aqueous [VF(OH)2(H2O)3] (octahedral, triplet) was studied in B3LYP-D4/C-PCM with 12 explicit outer waters, where its average vanadium–fluorine bond length equals 1.970 Å, its mean V–O(hydroxido) bond length equals 1.917 Å, its average V–OH₂ bond length equals 2.135 Å, its number of hydrogen bonds donated to outer-sphere water molecules equals 7 and its number of H-bonds accepted from outer-shell waters equals 7.